Computed values

Compound	Symmetry	Case	Method	Remark	Result
4H-SiC	-	P_Si–O_i pair, 4H polytype, charge +1, C1 symmetry, local vibrational mode: the 3rd highest of 3 found about its light atoms, mostly of atoms other than the defect's O and P, in a phonon gap	r²SCAN	its lab check passed, but had no case like this; the defect has a further local mode, which wasn't calculated	mode frequency (harmonic) 702 cm^-1
Si(111) with one F bonded to every outermost Si atom	-	etch step (*Si)3Si• + COF2(g) → (*Si)3SiF + COF(g) (the dangling bond taking F from COF2), 1.15 nm² surface cell	r²SCAN+rVV10	-	r(Si-F) at the TS, bond formed 1.98 angstrom; r(F-C) at the TS, bond broken 1.67 angstrom; lower bound on the imaginary frequency of the transition state 673 cm^-1
reaction Ru(C2H5)Cp(CO)* → Ru(C2H5)(CO)* + (Cp)* on Ru(10-15)	-	-	rev-vdW-DF2	this method puts whole depositions too far uphill	reaction energy with each species adsorbed separately -0.40 eV
gas-phase dissociative ionization e⁻ + SnMeCl → SnMe + Cl⁺ + 2 e⁻	-	-	PBE0-D3(BJ)//ωB97X-D3(BJ)	not checked against measurements	0 K thermochemical threshold energy 16.95 eV
C2 on the Al/Sc-terminated (111) surface of Al3Sc	-	-	r²SCAN+rVV10//rev-vdW-DF2	the same calculation in rev-vdW-DF2 missed its lab check; the surface itself rearranges	formation energy w.r.t. CH4(g) + H2(g) 3.46 eV
alpha-Al2O3	R-3c	C_Al–O_i pair, charge -3, C1 symmetry, local vibrational mode: the highest of 3, shared by the defect's O and C	PBEsol at r²SCAN's lattice	its lab check passed, but had no case like this	mode frequency (harmonic) 1617 cm^-1
a free-standing (001) film of 6 cation layers cut from monoclinic (P21/c) Hf0.5Zr0.5O2	-	Hf and Zr in alternate planes, in-plane lattice relaxed, with areas as cut, bare	r²SCAN+rVV10	not checked against measurements; the film left that phase as it relaxed, and what it became depends on the search	d_1,2 (cation layers numbered from the surface, mean of both surfaces) 2.430 angstrom; d_2,3 (cation layers numbered from the surface, mean of both surfaces) 2.857 angstrom; d_3,4 (cation layers numbered from the surface, mean of both surfaces) 2.414 angstrom
the gas-phase dissociative ionization e⁻ + Fe(OH)(Me-amd) → Fe(Me-amd)⁺ + OH + 2 e⁻	-	Me-amd: N,N'-dimethylacetamidinato	PBE0-D3(BJ)//ωB97X-D3(BJ)	not checked against measurements	0 K thermochemical threshold energy 10.44 eV
aqueous conversion of [Zn(C2H3N4)(H2O)5]⁺ (octahedral, singlet, ligand bound by 1 ring N) to [Zn(C2H4N4)(OH)(H2O)3]⁺ (trigonal bipyramidal, singlet, ligand bound by 1 ring N, protonated at ring N)	-	balanced by liquid water; ligand, in any protonation state: 3-amino-1,2,4-triazole	r²SCAN-D4/SMD//B3LYP-D4 with no outer waters	not checked against measurements	Gibbs energy change under standard-state conditions at 25 °C -9.3 kJ mol⁻¹
pristine Mo(110)	-	C atom (in CH3N; bonded to 3 H and N) of the adsorbed product of the step NMe2* → NMe* + CH3* (earlier: NMe2 is adsorbed alone), coverage 0.89 × 10¹⁴ cm⁻²	RPBE ΔSCF on r²SCAN+rVV10 geometries	its lab check passed, but had no case like this; the product may have lower forms	BE(C 1s) relative to the Fermi edge with single-line experimental calibration 285.27 eV
amorphous In-Ga-Zn oxide (In:Ga:Zn = 3:1:1)	-	O atom (bonded to 1 In, 1 Ga and 1 Zn; 2.83 Å from the defect) at interstitial H (charge -1; as a hydroxyl; nearest metals Zn at 2.3 Å, Zn at 2.4 Å, Ga at 2.5 Å, Ga at 2.6 Å and In at 2.6 Å)	LAK on r²SCAN geometries	such values missed their lab check; a learned potential made the glass; it may ionize in a larger cell; metals trap two of the electrons, and in HSE06 such forms are almost never as stable as charge +1	¹⁷O QCC (C_Q) 4.27 MHz
Sb-doped 3C-SiC (F-43m) with 3.12% of the Si sites substituted (1.5×10²¹ cm⁻³)	-	non-SOC calculation, ordered array of neutral impurities, host at its undoped r2SCAN lattice constants	LAK on r²SCAN geometries	not checked against measurements	Fermi-surface band velocity as a fraction of the undoped band's, corrected for folding by the dopant superlattice 1; spectral weight of the band crossing EF after unfolding 99 %; Sb-projected weight of the band at EF 8.5 %; projected weight of the undoped band on the atom to be replaced, at the Fermi surface 2.3 %
scission of the Si–Si bond in the Si native oxide model cluster SiH(OSiH3)2-SiH3 by aqueous HF2⁻	-	3 additional explicit water molecules, 1 M etchant, associative mechanism	ωB97M-V/SMD//B3LYP-D4	this method missed its lab check; rough, as its top isn't a saddle	ΔG‡ component at 25 °C from the electronic energy in vacuum -7.8 kJ mol⁻¹; continuum solvation contribution to the Gibbs energy of activation at 25 °C 2.8 kJ mol⁻¹; ZPE correction to the activation free energy at 25 °C 3.4 kJ mol⁻¹; thermal enthalpy component of the free energy barrier at 25 °C -0.8 kJ mol⁻¹; −TΔS‡ at 25 °C 57.2 kJ mol⁻¹
gaseous SiH2Et	-	name: ethyldihydridosilicon	PBE0-D3(BJ)//ωB97X-D3(BJ)	this method's mean absolute error is over its lab check's limit	adiabatic electron affinity Eea 1.10 eV
hexagonal close-packed Ti	-	-	PBEsol + Boltzmann transport with electron-phonon scattering	the same calculation in r2SCAN missed its lab check on Hall coefficients for a constant mean free path; the lattice has imaginary phonons at 295 K in one or more functionals	low-field ordinary Hall constant at 295 K for a field applied along the a direction (positive if hole-like) -0.900 ×10⁻¹⁰ m³/C; ordinary part of the weak-field Hall coefficient at 295 K for H//c (RH < 0 if electron-like) 1.68 ×10⁻¹⁰ m³/C; 295 K ordinary Hall coeff. (low field, avg. over directions, − for electrons, + for holes) -0.040 ×10⁻¹⁰ m³/C
the gas-phase ion-pair formation e⁻ + HfF2(NH2) → HfF(NH2)⁺ + F⁻ + e⁻	-	-	CCSD(T)//ωB97X-D3(BJ)	not checked against measurements	0 K thermochemical threshold energy 10.35 eV
a-Si3N4 with 4.3 NH2/nm² and 4.3 NH/nm²	-	reaction [C5H7O2]* + Mo(MeCp)(CO)2(NO) → [C5H7O2]Mo(MeCp)(CO)(NO)* + CO (Mo(MeCp)(CO)2(NO) = dicarbonyl(methylcyclopentadienyl)(nitrosyl)molybdenum) at a full inhibitor layer of acetylacetone (enol) (bound by Hacac + NH2* → C5H7O2* + NH3; 3.4 per nm²), less one molecule per cell,, supercell area 1.16 nm², p_gas = 10 Pa	transition-state theory on optB88-vdW//r²SCAN+rVV10	not checked against measurements; an unconfirmed saddle; its edge-sharing tetrahedra may be unusually reactive; one patch of a glass that a learned potential made; the slab has a lower form; with estimated vibrations	lg(r_net / s⁻¹) per site, competing pathways excluded, T = 150 °C -9.5; lg(r_net / s⁻¹) per site, competing pathways excluded, T = 250 °C -7.9; lg(r_net / s⁻¹) per site, competing pathways excluded, T = 350 °C -6.8
amorphous InGaZnO4 generated with a cooling rate of 3 K/ps	-	O atom (bonded to 1 In, 1 Ga and 1 Zn; 3.10 Å from the defect) at an O vacancy holding one H (charge -1; as H on metal; the missing O was bonded to 2 In and 1 Zn; nearest metals In at 1.8 Å, In at 1.8 Å, Zn at 2.0 Å, Ga at 3.0 Å and Ga at 3.4 Å)	r²SCAN	not checked against measurements; a learned potential made the glass; metals trap two of the electrons, and in HSE06 such forms are almost never as stable as charge +1; without the cell's charged background, about 0.2 eV higher per unit of positive charge; with the core hole its sign may differ	O 1s BE shift (initial state only) vs. mean O BE of the defect-free film 0.00 eV; initial-state ΔBE(O 1s) vs. the same atom without the defect 0.04 eV
isolated neutral Se–Kr diatomic system	-	lowest electronic state found, head-on collision, vs. center-of-mass energy	scalar-relativistic PBE0	not checked against measurements	classical turning point at 1000 eV 0.616 angstrom; classical turning point at 3000 eV 0.4309 angstrom
anatase TiO2 with 2 La for Ti and 1 W for Ti in 8 formula units	-	lowest arrangement found, stress-free, space group P1, the ideal anatase cell's axes a ≤ b, single domain at 0 K and fixed strain	GGA-PBEsol	the same calculation in r2SCAN+rVV10 missed its lab check; the anatase cell is probably only metastable; the anatase cell is partly reconstructed	smallest eigenvalue of the static dielectric tensor 16.5; middle eigenvalue of ε_static 27.7; static dielectric constant εs (largest principal component) 45.4
ZrO2 in the antipolar Pbca structure with a cation-site Si doping level of 6.25%	-	epitaxially strained to the (111) plane of the polar phase at 0% biaxial strain, in its own lowest-energy orientation, single Zr30Si2O64 SQS	r²SCAN+rVV10	-	V per cation 33.47 Å³; mean biaxial stress (tension positive) 1.5 GPa
gas-phase reaction SiCl(CH3)3 + Si(OH)(NH2)3 → Si(CH3)3(OSi(NH2)3) + HCl	-	second reactant: a molecular model of a silanol on nitride; surface modeled: silicon nitride	transition-state theory with Eckart tunneling on ωB97M-V//ωB97X-D3(BJ)	not checked against measurements	log10 of the bimolecular rate constant in cm³/(molecule·s) at 100 °C (high-pressure limit) -28.3; log10 of the bimolecular rate constant in cm³/(molecule·s) at 200 °C (high-pressure limit) -25.7; log10 of the bimolecular rate constant in cm³/(molecule·s) at 300 °C (high-pressure limit) -24.0; log10 of the bimolecular rate constant in cm³/(molecule·s) at 400 °C (high-pressure limit) -22.7
the gas-phase dissociative ionization e⁻ + MoF4Cl → MoF3Cl + F⁺ + 2 e⁻	-	-	r²SCAN-D4//ωB97X-D3(BJ)	not checked against measurements	0 K thermochemical threshold energy 21.71 eV
AlRu	Pm-3m	crystal surface cut parallel to the (6 -1 1) plane, unreconstructed, vicinal to Al-ended (100), third lowest-energy edge termination in PBEsol at midway chemical potentials, whose least coordinated atom is Al with 7 neighbours, with 1 fewer Al atom per period than the crystal and its terraces would have	GGA-PBEsol	not checked against measurements	WF 3.85 eV
a-HfO2 surface, no adsorbates	-	etch step *HfBr3 + HBr(g) → *HfBr3-Br + H (on 1 O) (HBr splitting its H-Br bond; once the site has reacted with 3 HBr), 1.19 nm² surface cell	ωB97M-V//r²SCAN+rVV10	not checked against measurements; a higher saddle may lie on the way; a lower path may exist; a surface atom is also pulled from its site; one patch of a glass that a learned potential made; the saddle covers only a later part of the step; the saddle may be that of another motion	barrier height measured from the initial state of the reaction path 0.00 eV; ΔETS (relative to the separated reactants) -0.68 eV; overall activation barrier (maximum energy increase from any state to a subsequent one) 0.00 eV
gas-phase DEA pathway from Mo(OAc)2 to the fragment anion OAc⁻ and its neutral counterpart Mo(OAc)	-	-	r²SCAN-D4//ωB97X-D3(BJ)	not checked against measurements	0 K thermochemical threshold energy 2.23 eV
cleavage of the Si–O bond in the borosilicate glass model cluster Si(OH)3-OB(OH)2 by aqueous HF	-	3 additional explicit water molecules, 1 M etchant, associative mechanism	ωB97M-V/C-PCM//B3LYP-D4	this method missed its lab check	overall free-energy barrier ΔG‡ (25 °C, largest climb from the reactants or any earlier minimum) 66.5 kJ mol⁻¹; log₁₀(k_TST/s⁻¹) per bond (25 °C, [etchant] = 1 M) 1.1
aqueous conversion of [TeO2(OH)4]²⁻ (octahedral, singlet) to [TeO3(OH)2]²⁻ (trigonal bipyramidal, singlet)	-	balanced with H2O(l)	PBE0-D3(BJ)/SMD//B3LYP-D4 with no outer waters	not checked against measurements	Gibbs energy change under standard-state conditions at 25 °C 1.1 kJ mol⁻¹
TS1 for Si-O hydrolysis of Si(OSiH3)F2-OSiH3 (SiO2 cluster model) in water	-	3 further explicit waters, in pure water, associative path; at this point: Si-O forms	B3LYP-D4/C-PCM	-	Si-O bond distance (bond to the leaving group) 1.621 angstrom; imaginary frequency magnitude 166 cm^-1; Si···O distance for the bond being formed 2.319 angstrom; ∠(incoming group···central atom–leaving group) 81 deg
Co(CH2CHCH2)(CO)2 adsorbed on Co/Si-terminated CoSi(100) precovered with 3.8 CO per nm²	-	1.56 nm² cell	r²SCAN+rVV10//rev-vdW-DF2	the same calculation in rev-vdW-DF2 missed its lab check on clean surfaces; the energy of spin polarization is rev-vdW-DF2's; an adsorbed state may be short-lived; the slab's lower magnetic state isn't used; the clean surface's cell may differ in width	change in E_ads with respect to the pristine surface (positive = less strongly bound) -0.15 eV
dissociative electron attachment to gas-phase RuS2 yielding RuS⁻ + S	-	-	B2GP-PLYP-D3(BJ)//ωB97X-D3(BJ)	not checked against measurements; a ground state's spin is unsure; spin-contaminated	0 K thermochemical threshold energy 2.47 eV
the gas-phase dissociation GeCl3(OH)⁺ → GeCl2(OH)⁺ + Cl	-	-	ωB97M-V//ωB97X-D3(BJ)	not checked against measurements	dissociation energy at 0 K 0.88 eV